Computed values

According to ωB97X-D3(BJ), gaseous TaCl4(OSiMe3)⁻ (doublet, anion of: tetrachloro(trimethylsiloxo)tantalum) has a maximum Hirshfeld spin population on a single Cl atom of 0.06 and a Hirshfeld spin population on the trimethylsiloxo ligand of 0.01.

According to HSE06 ΔSCF on r²SCAN+rVV10 geometries, a C atom (in C5H13O2Si; bonded to 3 H and C) of the adsorbed product of the step O-H* + Si(nPr)(OMe)3 → O-Si(nPr)(OMe)2* + MeOH on SiO2(101) (α-cristobalite, single SiOH: 4.9 nm⁻²) (adsorption density 0.61 nm⁻²) (remark: not checked against measurements; the product may have lower forms) has a core-level C 1s binding-energy shift (relative to C bonded to 3 H and C in gaseous Si(nPr)(OMe)3) of -0.22 eV.

At the LDA level, wurtzite-structure GaN containing 8.33 at.% calcium and 8.33 at.% silicon relative to total cations (no applied stress, one SQS realization with cell contents Ga40Ca4Si4N48, uniformly poled (one domain)) (remark: the same calculation in r2SCAN+rVV10 missed its lab check) shows a piezoelectric modulus d33 of 3.6 pm/V, a piezoelectric modulus d31 of -1.8 pm/V, a piezoelectric modulus d15 of -4.3 pm/V and a d33,f of a substrate-clamped film along the c axis of 2.44 pm/V.

According to r²SCAN on r²SCAN+rVV10 geometries, Y in place of Hf at the 180° domain wall on (110) in polar orthorhombic (Pca21) HfO2 (with the tetragonal pattern reversed and the polar layers in register, charge -1, defect at (0, 0, 0) of the non-polar parent's cell, one defect per 73 Å² of wall) (remark: not checked against measurements; uncorrected for its images' field, which can attract the wall) has an energy of attraction between the defect and the domain wall (negative if they repel) of 0.050 eV and an absolute domain-to-domain energy difference of the defect of 0.001 eV.

At the PBE0-D3(BJ)/SMD//B3LYP-D4 level, the aqueous wet-etch step in which water, with help from NH3, breaks the Si-C bond of the low-k OSG model SiF3-CH3 (explicit solvation by 3 further H2O, 1 mol dm⁻³ etchant, by an associative mechanism) (remark: this method missed its lab check) shows a Gibbs energy of activation at 25 °C taken as the largest increase from the reactants or any preceding minimum of 140.3 kJ mol⁻¹ and a per-bond log10 TST rate (rate in s⁻¹) for 1 M etchant at T = 25 °C of -11.8.

At the LDA level, the Ga2S3 analogue of monolayer α-In2Se3 (relaxed from a polar start, fourfold metal below and sixfold above) (remark: not checked against measurements) shows a valence band edge Ev relative to the vacuum above the top surface of -6.926 eV and a conduction band edge Ec relative to the vacuum level on the upper side of -5.239 eV.

At the r²SCAN+rVV10 level, polar orthorhombic (Pca21) Hf0.5Zr0.5O2 with Be on 3.12% of the cation sites and compensating vacancies on 1.56% of the O sites (film orientation (001), -2% biaxial strain, Zr16Hf15BeO63 simulation cell, one quasi-random structure) shows an effective number of nearest neighbors of O of 3.3 and an average first-shell bond length of O of 2.091 Å.

At the ωB97X-D3(BJ) level, gaseous CF3CF=CHF⁻ (doublet, anion of: (Z)-1,2,3,3,3-pentafluoropropene) (remark: the ion is twisted about the double bond; the ion is at best metastable) shows a maximum Hirshfeld spin population on a single F atom of 0.09, a spin population (Hirshfeld) of the CH moiety of 0.49, a lowest Hirshfeld spin population on one C atom that bears no H of 0.05 and a highest Hirshfeld spin population on one C atom that bears no H of 0.28.

At the B3LYP-D4/C-PCM level, the second intermediate in the aqueous cleavage of the Ge-Ge bond of Ge(GeH3)3-GeH3 (a cluster model of germanium) by water (3 further explicit waters, in pure water, direct path with no adduct; at this point: with the bond broken and a new group on the center) shows a Ge–Ge distance to the leaving group of 4.223 Å, a new-bond length d(Ge–O) of 1.934 Å and a ∠(new ligand–central atom–leaving group) of 44 degrees.

At the harmonic transition-state theory on rev-vdW-DF2 level, the surface reaction SiHF2_ads → SiHF_ads + F_ads on tetragonal MoSi2(110) terminated by both Mo and Si atoms (remark: this method missed its lab check on barriers) shows a log10 of the rate constant of the forward reaction in s⁻¹ at 200 °C of 5.7, a log10 of the rate constant of the forward reaction in s⁻¹ at 300 °C of 7.0, a log10 of the rate constant of the forward reaction in s⁻¹ at 400 °C of 8.0 and a log10 of the reverse rate constant in s⁻¹ at 300 °C, per site at unit coverages of 9.6.

According to rev-vdW-DF2, CH3 adsorbed on Al-terminated θ-CuAl2(001) (remark: this method missed its lab check on binding energies) has a harmonic Gibbs free energy of adsorption at 10 Pa and 200 °C of -1.12 eV, a harmonic Gibbs free energy of adsorption at 10 Pa and 300 °C of -0.90 eV and a harmonic Gibbs free energy of adsorption at 10 Pa and 400 °C of -0.68 eV.

According to harmonic transition-state theory on RPBE//rev-vdW-DF2, SiH4* + Br* → SiH3* + HBr* over Mo(110) at an Br precoverage of 6.2 per nm² (cell cross-section 1.12 nm^2) (remark: an adsorbed state may be short-lived; the barrier may be too high, as the path starts above the reactants' lowest state; only an estimate, as no saddle converged; further bonds break past the saddle) has a log10 of the reverse rate constant in s⁻¹ at 300 °C, per site at unit coverages of 6.8.

According to r²SCAN + Boltzmann transport with electron-phonon scattering, antiperovskite Sc3InC (remark: this method missed its lab check on Hall coefficients for a constant mean free path; its Fermi surface is small, so slight doping could change this greatly) has an ordinary RH (295 K, B → 0) of -69.6 ×10⁻¹⁰ m³/C and a 295 K carrier Hall mobility (phonon scattering only) of 250 cm²/Vs.

According to HSE06 ΔSCF, a Si atom (bonded to 1 H at 1.45 Å and 3 O at 1.62 to 1.66 Å; bonded to the added H; 1.5 Å into the amorphous SiO2 from the interface) at an O vacancy with added 2 H (charge 0; 0.3 Å into the amorphous SiO2 from the interface) in a stack of (001)-oriented monoclinic HfO2 on amorphous SiO2 (remark: atoms' shifts narrowly missed their lab check; one small model of the interface; atoms move off their sites; the frozen core made Si's shifts 12% too large in test molecules) has a Si 2p chemical shift from the average binding energy in the bulk-like region of the amorphous SiO2 in the absence of the defect of -0.61 eV.

According to r²SCAN, a vacancy–H defect pair (Va_O–H_i) in α-Al2O3 [R-3c, #167] (charge state -3) (remark: leaves out electrons in basins with no nucleus) has an atoms-in-molecules (AIM) charge of one oxygen atom 3.9 Å from the defect's center of -1.65 e and an atoms-in-molecules (AIM) charge of one oxygen atom 5.6 Å from the defect's center of -1.66 e.

According to r²SCAN, a Zn atom (neighbours O at 1.93, 2.03, 2.03 and 2.05 Å; nearest metal Ga at 2.73 Å; 4.69 Å from the defect) at an O vacancy (charge +1; the missing O was bonded to 1 In, 1 Ga and 2 Zn; nearest metals Ga at 1.6 Å, Zn at 1.8 Å, In at 2.6 Å, Zn at 2.8 Å and Ga at 3.4 Å) in amorphous indium gallium zinc oxide with an atomic ratio of In:Ga:Zn = 1:3:2 (remark: a learned potential made the glass; this form is never the stable one in HSE06) has a s contribution to the local spin moment in the PAW sphere of 0.003 electrons, a np↑ − np↓ within the atomic PAW sphere of 0.003 electrons and a l = 2 spin population in the atom's PAW augmentation sphere of 0.003 electrons.

At the LDA level, monoclinic P21/c Hf0.5Zr0.5O2 with 12.5% cation-site In doping and 3.12% of O sites vacant for charge compensation (0 GPa, Hf14Zr14In4O62 quasirandom supercell, single configuration) shows a mean static dielectric constant at fixed strain of 17.7, a lowest principal static dielectric constant at constant strain of 15.2, a second-largest principal static permittivity at constant strain of 17.9 and an ε_max^S (static, largest principal value) of 19.9.

At the r²SCAN molecular dynamics level, one impact of a neutral 50 eV Ar atom on bare Si(100), with buckled dimers (p(2×2)) (incident along the normal, aimed at a point 0.1 Å from the middle of the widest gap between the top atoms, on a line that passes 2.00 Å from Si 1.4 Å below the top and 0.10 Å from Si 2.7 Å below the top, slab at 0 K, depths below the host's highest atom, negative above it) (remark: one trajectory, not a mean) shows a kinetic energy of the substrate at t = 26.6 fs of 12.55 eV, a kinetic energy of the substrate at t = 29.8 fs of 31.15 eV, a kinetic energy of the substrate at t = 177.4 fs of 5.56 eV, a kinetic energy of the substrate at t = 345.4 fs of 3.59 eV, a kinetic energy of the substrate at t = 495.4 fs of 2.72 eV and a kinetic energy of the substrate at t = 609.4 fs of 2.11 eV.

At the ωB97M-V//ωB97X-D3(BJ) level, the gas-phase dissociative ionization e⁻ + AlMe(nBu) → Al(nBu)⁺ + CH3 + 2 e⁻ (remark: not checked against measurements) shows a thermodynamic energy threshold E_thr at 0 K of 8.99 eV.

According to ωB97M-V//ωB97X-D3(BJ), the gas-phase dissociative ionization e⁻ + Ta(vinyl)F4 → Ta(vinyl)F3 + F⁺ + 2 e⁻ (remark: not checked against measurements) has a thermodynamic energy threshold E_thr at 0 K of 23.49 eV.

According to ωB97M-V/SMD//B3LYP-D4 with no outer waters, [Ta(C2H6O7P2)(OH)3(H2O)]⁰(aq) (octahedral, singlet, ligand bound by 2 phosphoryl O, protonated at alcohol O and phosphoryl O ×2; ligand, in any protonation state: 1-hydroxyethane-1,1-diphosphonate) has an intrinsic atomic orbital (IAO) charge of the Ta atom of 2.00 e, an intrinsic atomic orbital charge on the 1-hydroxyethane-1,1-diphosphonate ligand of -1.14 e, an average intrinsic atomic orbital (IAO) charge per OH ligand of -0.33 e, an intrinsic atomic orbital (IAO) charge of the aqua ligand of 0.14 e and a highest IAO charge on any H atom of 0.440 e.

According to r²SCAN, an O–H defect pair (O_As–H_i) in zinc-blende GaAs [F-43m, #216] (charge +2, atom: O with 1 H at 0.98 Å and 2 Ga at 2.05 to 2.06 Å, part of the defect) has a ground-state q_Bader(O) of -1.21 e.

According to DD-PBE0 on HSE06 geometries, interstitial N next to interstitial N in 4H-SiC [P63mc] (4H polytype, charge -1, spin 1/2, about C1 symmetry, nucleus: C with 4 Si at 1.82 to 1.94 Å, 2.36 Å from the atom with the most spin) (remark: this charge is never the stable one) has an isotropic ¹³C hyperfine coupling constant of 47.5 MHz, a dipolar part of the ¹³C hyperfine interaction, (A∥ − A_iso)/2 of 6.16 MHz and a Voronoi spin population of the atom of 0.060 electrons.

According to r²SCAN-D4//PBE0-D3(BJ), the gas-phase reaction BCl2(NHiPr) → BHCl2 + HN=CMe2 (remark: not checked against measurements) has a molar enthalpy of reaction, Δ_rH_m, at 298 K of 213.8 kJ mol⁻¹.